## Ba3Er2O5Cl2 in I4/mmm
PBEsol+SOC results
remark: doubtful
maximum local spin moment: 2.724 Bohr magnetons
maximum absolute site-resolved orbital moment m_orb: 3.268 Bohr magnetons